Calculated properties

HfFeSe in F-43m (+1.2% uniaxial strain along [111]) was studied in PBEsol, where its lattice constant a equals 5.747 Å, its density equals 10.97 g/cm³, its mean distance to the nearest neighbour equals 2.480 Å, its shortest distance from Se to its first shell of neighbours equals 2.478 Å, its longest distance from Se to its first shell of neighbours equals 2.518 Å and its mean transverse strain equals -0.377 %.

tetragonal CuIn2LiSe4 in I-4 ((001) plane strained biaxially by -0.5%) was studied in PBEsol, where its lattice constant a equals 5.801 Å, its lattice constant c equals 11.79 Å, its density equals 5.155 g/cm³, its mean distance to the nearest neighbour equals 2.464 Å, its shortest distance from In to its first shell of neighbours equals 2.600 Å and its longest distance from In to its first shell of neighbours equals 2.604 Å.

Experiment gives NbFeSb (F-43m) a = 5.95 Å (half-Heusler). half-Heusler niobium iron antimonide was studied in r2SCAN, where its lattice constant a equals 5.923 Å, its density equals 8.647 g/cm³ and its mean distance to the nearest neighbour equals 2.565 Å.

hexagonal B2NP in P-6m2 (at p = 4.5 GPa) was studied in r²SCAN+rVV10, where its lattice constant a equals 2.891 Å, its lattice constant c equals 6.528 Å, its density equals 2.340 g/cm³, its mean distance to the nearest neighbour equals 1.669 Å, its shortest distance from N to its first shell of neighbours equals 1.669 Å and its longest distance from N to its first shell of neighbours equals 1.669 Å.

Within PBE, tetragonal BaO6PbSn2 in P4/mmm ((001) plane strained biaxially by +1.6%) is found to have a lattice constant a of 4.226 Å, a lattice constant c of 8.228 Å, a density of 7.662 g/cm³, a mean distance to the nearest neighbour of 2.253 Å, a shortest distance from Sn to its first shell of neighbours of 2.034 Å and a longest distance from Sn to its first shell of neighbours of 2.113 Å.

Within PBEsol, monoclinic Al2AsGa4P5 in Cm ((001) plane strained biaxially by -1%) is found to have a lattice constant a of 14.24 Å, a lattice constant b of 3.829 Å, a lattice constant c of 9.306 Å, a density of 3.825 g/cm³, a mean distance to the nearest neighbour of 2.354 Å and a shortest distance from Al to its first shell of neighbours of 2.344 Å.

K2LiOs2O6 in R-3 (-2.4% uniaxial strain along [0001]) was studied in PBE, where its lattice constant a equals 5.462 Å, its lattice constant c equals 17.96 Å, its density equals 6.028 g/cm³, its mean distance to the nearest neighbour equals 2.156 Å, its shortest distance from O to its first shell of neighbours equals 2.001 Å and its longest distance from O to its first shell of neighbours equals 2.009 Å.

Within PBE, rhombohedral Co3RuSi4 in R3 ((0001) plane strained biaxially by +1.5%) is found to have a lattice constant a of 6.478 Å, a lattice constant c of 7.779 Å, a density of 6.876 g/cm³, a mean distance to the nearest neighbour of 2.326 Å, a shortest distance from Ru to its first shell of neighbours of 2.365 Å and a longest distance from Ru to its first shell of neighbours of 2.834 Å.

Within r2SCAN, orthorhombic ordered In0.25Ga0.75As0.5Sb0.5 in Amm2 ((010) plane strained biaxially by +1.5%) is found to have a lattice constant a of 4.303 Å, a lattice constant b of 8.464 Å, a lattice constant c of 12.23 Å, a density of 5.349 g/cm³, a mean distance to the nearest neighbour of 2.574 Å and a shortest distance from Sb to its first shell of neighbours of 2.610 Å.

Within PBE, cubic Br3CsTl in Pm-3m is found to have a lattice constant a of 5.874 Å, a density of 4.726 g/cm³, a mean distance to the nearest neighbour of 3.181 Å, a shortest distance from Cs to its first shell of neighbours of 4.154 Å and a longest distance from Cs to its first shell of neighbours of 4.154 Å.

When SnSb (Fm-3m) is measured, a = 6.13 Å (NaCl type) and the density is 6.94 g/cm³ (B1). rock-salt tin antimonide in Fm-3m was studied in r2SCAN, where its lattice constant a equals 6.141 Å, its density equals 6.897 g/cm³ and its mean distance to the nearest neighbour equals 3.070 Å.

monoclinic Mo2Se8SnTi in C2/m was studied in PBEsol, where its lattice constant a equals 11.88 Å, its lattice constant b equals 6.723 Å, its lattice constant c equals 7.757 Å, its density equals 6.153 g/cm³, its mean distance to the nearest neighbour equals 2.542 Å and its β of the conventional cell equals 120.4 °.

triclinic Al3AsGa3P5 in P1 (at p = 2 GPa) was studied in PBE, where its lattice constant a equals 5.500 Å, its lattice constant b equals 6.731 Å, its lattice constant c equals 7.775 Å, its density equals 3.463 g/cm³, its mean distance to the nearest neighbour equals 2.370 Å and its shortest distance from Al to its first shell of neighbours equals 2.361 Å.

Within PBEsol, trigonal Al2CoCu in P3m1 is found to have a lattice constant a of 2.715 Å, a lattice constant c of 24.45 Å, a density of 5.632 g/cm³ and a mean distance to the nearest neighbour of 2.475 Å.

Within PBEsol, CrGaF5 in Immm (+4.5% biaxial strain in the (010) plane) is found to have a lattice constant a of 3.917 Å, a lattice constant b of 6.129 Å, a lattice constant c of 7.987 Å, a density of 3.754 g/cm³, a mean distance to the nearest neighbour of 1.934 Å and a shortest distance from Ga to its first shell of neighbours of 1.865 Å.

When Zn (P63/mmc) is measured, a = 2.664, c = 4.945 Å (hcp, 298 K) and the density is 7.14 g/cm³ (hcp, 293 K). hcp zinc metal in P6_3/mmc was studied in PBEsol, where its lattice constant a equals 2.609 Å, its lattice constant c equals 4.772 Å, its density equals 7.718 g/cm³, its mean distance to the nearest neighbour equals 2.609 Å, its shortest distance from Zn to its first shell of neighbours equals 2.609 Å and its longest distance from Zn to its first shell of neighbours equals 2.822 Å.

monoclinic Ca3Mn4O12Sm in Pm was studied in PBE+U, where its lattice constant a equals 5.362 Å, its lattice constant b equals 7.612 Å, its lattice constant c equals 5.452 Å and its β of the conventional cell equals 90.10 °.

Within PBE, monoclinic ordered Sc0.25In0.25Ga0.5N in Pm ([100] axis strained uniaxially by +3%) is found to have a lattice constant a of 5.534 Å, a lattice constant b of 3.352 Å, a lattice constant c of 5.881 Å, a density of 5.408 g/cm³, a mean distance to the nearest neighbour of 2.016 Å and a shortest distance from Ga to its first shell of neighbours of 1.959 Å.

Within PBEsol, rhombohedral ordered In0.5Al0.5P0.5Sb0.5 in R3m ((0001) plane strained biaxially by +1.2%) is found to have a lattice constant a of 4.264 Å, a lattice constant c of 20.94 Å, a density of 4.451 g/cm³, a mean distance to the nearest neighbour of 2.568 Å, a shortest distance from In to its first shell of neighbours of 2.550 Å and a longest distance from In to its first shell of neighbours of 2.728 Å.

tetragonal Al3CNi9 in P4/mmm was studied in PBE, where its lattice constant a equals 3.695 Å and its lattice constant c equals 10.51 Å.

orthorhombic ordered Si3.5Ge0.5C3 in Imm2 ([001] axis strained uniaxially by +0.8%) was studied in PBE, where its lattice constant a equals 3.096 Å, its lattice constant b equals 23.02 Å, its lattice constant c equals 4.560 Å, its density equals 3.489 g/cm³, its mean distance to the nearest neighbour equals 1.935 Å and its shortest distance from C to its first shell of neighbours equals 1.881 Å.

orthorhombic ordered W5Ge0.5Si2.5 in Fmm2 ([010] axis strained uniaxially by +1.2%) was studied in PBEsol, where its lattice constant a equals 4.922 Å, its lattice constant b equals 13.76 Å, its lattice constant c equals 13.61 Å, its density equals 14.78 g/cm³, its mean distance to the nearest neighbour equals 2.514 Å and its shortest distance from Si to its first shell of neighbours equals 2.461 Å.

Within PBE+D3(BJ), monoclinic BiS4V in P2/m ([010] axis strained uniaxially by +1.5%) is found to have a lattice constant a of 5.245 Å, a lattice constant b of 3.559 Å, a lattice constant c of 6.559 Å, a density of 5.273 g/cm³, a mean distance to the nearest neighbour of 2.421 Å and a shortest distance from Bi to its first shell of neighbours of 2.719 Å.

Within PBE+U, CsKCrF6 in P63mc is found to have a lattice constant a of 6.134 Å and a lattice constant c of 10.26 Å.

Within PBE, orthorhombic ordered Si0.5Ge0.5O2 in Cmmm ([001] axis strained uniaxially by +1.5%) is found to have a lattice constant a of 6.092 Å, a lattice constant b of 6.174 Å, a lattice constant c of 2.843 Å, a density of 5.116 g/cm³, a mean distance to the nearest neighbour of 1.826 Å and a shortest distance from O to its first shell of neighbours of 1.808 Å.

hexagonal GaP3Sc2 in P-6m2 was studied in r2SCAN, where its lattice constant a equals 3.710 Å, its lattice constant c equals 9.351 Å, its density equals 3.763 g/cm³ and its mean distance to the nearest neighbour equals 2.638 Å.

BaSrZr2O6 in Amm2 was studied in PBEsol, where its lattice constant a equals 8.307 Å, its lattice constant b equals 5.877 Å, its lattice constant c equals 5.895 Å, its density equals 5.809 g/cm³, its mean distance to the nearest neighbour equals 2.205 Å and its shortest distance from Zr to its first shell of neighbours equals 2.055 Å.

cubic MgO6ReSr2 in Fm-3m was studied in PBE, where its lattice constant a equals 7.973 Å, its density equals 6.314 g/cm³, its mean distance to the nearest neighbour equals 2.123 Å, its shortest distance from Re to its first shell of neighbours equals 1.935 Å and its longest distance from Re to its first shell of neighbours equals 1.935 Å.

CsKCl2 in R-3m (+0.5% biaxial strain in the (0001) plane) was studied in PBEsol, where its lattice constant a equals 4.649 Å, its lattice constant c equals 22.84 Å, its density equals 2.830 g/cm³, its mean distance to the nearest neighbour equals 3.237 Å, its shortest distance from K to its first shell of neighbours equals 3.180 Å and its longest distance from K to its first shell of neighbours equals 3.180 Å.

cubic Al2NiTi in Fm-3m was studied in PBE, where its lattice constant a equals 6.100 Å, its density equals 4.697 g/cm³ and its mean distance to the nearest neighbour equals 2.641 Å.

Within PBE+U, CaVSi2O7 in Cmcm is found to have a lattice constant a of 5.345 Å, a lattice constant b of 14.39 Å and a lattice constant c of 7.048 Å.

As measured, unstrained BaZrO3 (cubic, Pm-3m) has a density of 6.26 g/cm³ (theoretical (X-ray) density). tetragonal barium zirconium oxide in I4/mcm ([001] axis strained uniaxially by -1.5%) was studied in PBEsol, where its lattice constant a equals 5.934 Å, its lattice constant c equals 8.256 Å, its density equals 6.320 g/cm³, its mean distance to the nearest neighbour equals 2.242 Å and its mean transverse strain equals 0.389 %.